Computed values

[rev-vdW-DF2 on r2SCAN+rVV10 geometries] one CH4 molecule on free-standing graphene with a ten-atom hole (two fused rings) whose 8 rim atoms each carry one H (remark: r2SCAN+rVV10 missed its lab check on the few such cases measured; partly strain, at r2SCAN+rVV10's lattice constant): energy at the translocation transition state relative to the isolated gas species and membrane = 0.36 eV, penetration barrier relative to the physisorption minimum = 0.49 eV